DFT results

Zr2FeCo2 (Immm) / EAM (force field) (remark: without LO-TO splitting) / top zone-centre optical mode 359 cm^-1
divanadium nitride (V2N) (P42/mnm, tetragonal) / AM05 (remark: without LO-TO splitting) / top zone-centre optical mode 700 cm^-1
Ag3HfBr7 (Cm, monoclinic) / SevenNet-l3i5 (machine-learned potential) (remark: without LO-TO splitting) / top zone-centre optical mode 214 cm^-1
LaPd4Zn (Cmmm) / SevenNet-0 (machine-learned potential) (remark: without LO-TO splitting) / top zone-centre optical mode 229 cm^-1
C12H4F4Cl2O2 (P-1, triclinic) / r2SCAN+D3(BJ) (remark: without LO-TO splitting) / top zone-centre optical mode 3203 cm^-1
Cd2WNbN4 (P-6m2, hexagonal) / PET-OMat-S (machine-learned potential) (remark: without LO-TO splitting) / top zone-centre optical mode 659 cm^-1
Hg4ZnSeTe4 (R3m, rhombohedral) / SevenNet-l3i5 (machine-learned potential) (remark: without LO-TO splitting) / top zone-centre optical mode 157 cm^-1
NaNbSe2 (P-6m2, hexagonal) / MACE-MPA-0 (machine-learned potential) (remark: without LO-TO splitting) / top zone-centre optical mode 278 cm^-1
Cu7Tl (Fm-3m, cubic) / PET-OMAD-S (machine-learned potential) (remark: without LO-TO splitting) / top zone-centre optical mode 244 cm^-1
Ni4AgGa (Cmmm, orthorhombic) / DFT-PBEsol (remark: without LO-TO splitting) / top zone-centre optical mode 260 cm^-1
TiNi5 (P63/mmc, hexagonal) / DFT-PBEsol (remark: without LO-TO splitting) / top zone-centre optical mode 454 cm^-1
Mg4ZrScFe2Rh8 (I4/mmm, tetragonal) / PET-OMat-S (machine-learned potential) (remark: without LO-TO splitting) / top zone-centre optical mode 344 cm^-1
C4H12P10S8 (P-1, triclinic) / r2SCAN+D3(BJ) (remark: without LO-TO splitting) / top zone-centre optical mode 2695 cm^-1
C10H12O8 (P-1), at 6 GPa / rVV10 (remark: without LO-TO splitting) / top zone-centre optical mode 3176 cm^-1
BaLa2FeO6 (R-3) / MACE-MPA-0 (machine-learned potential) (remark: without LO-TO splitting) / top zone-centre optical mode 455 cm^-1
NbW2Pt2Al4 (C222, orthorhombic) / DFT-PBEsol (remark: without LO-TO splitting) / top zone-centre optical mode 372 cm^-1
CaGa2GeO6 (R-3) / DFT-PBEsol (remark: without LO-TO splitting) / top zone-centre optical mode 622 cm^-1
cubic YSn3 / DFT-PBEsol (remark: without LO-TO splitting) / top zone-centre optical mode 152 cm^-1
W3SiC (Cmcm) / PET-OMAD-S (machine-learned potential) (remark: without LO-TO splitting) / top zone-centre optical mode 796 cm^-1
NaBrI6 (R-3m, rhombohedral) / PET-OMat-S (machine-learned potential) (remark: without LO-TO splitting) / top zone-centre optical mode 189 cm^-1
NiRhPdGa (F-43m, cubic) / PET-OMat-S (machine-learned potential) (remark: without LO-TO splitting) / top zone-centre optical mode 209 cm^-1
AgHg5Cu (I4mm, tetragonal) / DFT-r2SCAN (remark: without LO-TO splitting) / top zone-centre optical mode 123 cm^-1
TaW4MoN6 (P3m1, trigonal) / PET-MAD-S 1.6 (machine-learned potential) (remark: without LO-TO splitting) / top zone-centre optical mode 783 cm^-1
Mg3YLu2Co2Au (Amm2, orthorhombic) / PET-OMat-S (machine-learned potential) (remark: without LO-TO splitting) / top zone-centre optical mode 290 cm^-1
Pt16BiAs (C2/m) / DFT-r2SCAN (remark: without LO-TO splitting) / top zone-centre optical mode 178 cm^-1
Li3VS3Te (R3m, rhombohedral) / DFT-r2SCAN (remark: without LO-TO splitting) / top zone-centre optical mode 517 cm^-1
strontium fluorotitanate (SrTiF6) (R-3m, rhombohedral) / DFT-r2SCAN (remark: without LO-TO splitting) / top zone-centre optical mode 633 cm^-1
In3Al4AsSb6 (R3m) / PET-OMAD-S (machine-learned potential) (remark: without LO-TO splitting) / top zone-centre optical mode 323 cm^-1
NiTa3Nb2Ru6 (P4mm) / SevenNet-l3i5 (machine-learned potential) (remark: without LO-TO splitting) / top zone-centre optical mode 233 cm^-1
Lu2Pt5Si2 (P4/mmm, tetragonal) / DFT-r2SCAN (remark: without LO-TO splitting) / top zone-centre optical mode 489 cm^-1
Co4Ta2Si3Ge (Amm2, orthorhombic) / PET-OMat-S (machine-learned potential) (remark: without LO-TO splitting) / top zone-centre optical mode 524 cm^-1
KBaMo6S6 (P-6) / DFT-PBEsol (remark: without LO-TO splitting) / top zone-centre optical mode 353 cm^-1